Task: estimate the GGA-PBEsol result for the (110) surface plane of NiCuSe<sub>2</sub>S<sub>2</sub> (space group P2/m, No. 10) (11.6 Å slab).
Answer: mean distance to the closest neighbouring atom 2.267 Å, film thickness (nucleus to nucleus) 10.05 Å and smallest interatomic separation 2.103 Å

Task: estimate the GGA-PBE result for the (11-20) surface plane of PtSTe (space group P3m1, No. 156) (9.6 Å slab).
Answer: mean distance to the closest neighbouring atom 2.446 Å, film thickness (nucleus to nucleus) 8.045 Å and smallest interatomic separation 2.285 Å

Q: What does GGA-PBEsol give for the (110) surface plane of chalcopyrite magnesium silicon nitride (8.1 Å slab)?
A: The mean distance to the closest neighbouring atom is 1.792 Å, the film thickness (nucleus to nucleus) is 6.918 Å and the smallest interatomic separation is 1.642 Å.

Q: What does DFT-LDA give for the (100) surface plane of Sr<sub>2</sub>HfSnO<sub>6</sub> (space group I4/m, No. 87) (11.3 Å slab)?
A: The mean distance to the closest neighbouring atom is 2.096 Å, the film thickness (nucleus to nucleus) is 10.51 Å and the smallest interatomic separation is 1.913 Å.

Task: estimate the GGA-PBEsol result for the (11-20) surface plane of Ga<sub>2</sub>AlSbAs<sub>2</sub> (space group P3m1, No. 156) (4.1 Å slab).
Answer: mean distance to the closest neighbouring atom 2.444 Å, film thickness (nucleus to nucleus) 2.990 Å and smallest interatomic separation 2.397 Å

Q: What does GGA-PBEsol give for the (111) surface plane of AuCu3-type PrPt<sub>3</sub> (4.7 Å slab)?
A: The mean distance to the closest neighbouring atom is 2.785 Å, the film thickness (nucleus to nucleus) is 2.944 Å and the smallest interatomic separation is 2.736 Å.

Task: estimate the GGA-PBEsol result for the (010) surface plane of thenardite (sodium sulphate) (space group Fddd, No. 70) (9.8 Å slab).
Answer: mean distance to the closest neighbouring atom 1.724 Å, film thickness (nucleus to nucleus) 9.191 Å and smallest interatomic separation 1.470 Å

Q: What does GGA-PBEsol give for the (11-20) surface plane of SrAl<sub>2</sub>Si<sub>2</sub> (space group P-3m1, No. 164) (8.4 Å slab)?
A: The mean distance to the closest neighbouring atom is 2.600 Å, the film thickness (nucleus to nucleus) is 6.531 Å and the smallest interatomic separation is 2.438 Å.